Calculated properties

compound  symmetry  system  functional  net spin magnetic moment per cell [μ_B]  highest spin magnetic moment among all atomic sites [μ_B]
tetragonal CuN$_{2}$P  No. 122  vanadium at the Cu position, 1 out of 8  PBEsol  3.969  2.307